First-principles data

Calculations on HgMn3S4 (P-3m1, no. 164) (at 1.5 GPa) with PBE yield a magnetization M of 0.21 μB/atom.
Calculations on Fe2PdPt (P4/mmm, no. 123) with PBE yield a magnetization M of 1.61 μB/atom.
With PBE, we obtain for RuRhCo2 (Cm) (+1% biaxial strain in the (010) plane) a magnetization M of 0.80 μB/atom.
With r2SCAN, we obtain for half-Heusler GdNiSb a magnetization M of 2.33 μB/atom.
Calculations on Cl3Fe2P3Sb2 (Pmm2, no. 25) with PBEsol yield a magnetization M of 0.44 μB/atom.
With PBEsol, we obtain for Ca2O4Ru (Cmce, no. 64) a magnetization M of 0.17 μB/atom.
Calculations on Bi4F6Mn3O6 (I-43m, no. 217) with PBE+U yield a magnetization M of 0.26 μB/atom.
With LDA, we obtain for L12 FeNi3 (Pm-3m, no. 221) a magnetization M of 1.14 μB/atom. In experiments on FeNi3 (Pm-3m), the saturation moment per atom is 1.2 μB (Cu3Au type, 0 K, ordered state).
With PBE, we obtain for B2 AlFe a magnetization M of 0.37 μB/atom.
With PBEsol, we obtain for a sheet of Zn3CoBr8 a magnetization M of 0.25 μB/atom.
With r2SCAN, we obtain for Ag2CoBi (Fm-3m) a magnetization M of 0.50 μB/atom.
With PBE, we obtain for CoGe (Pm-3m, no. 221) a magnetization M of 0.43 μB/atom.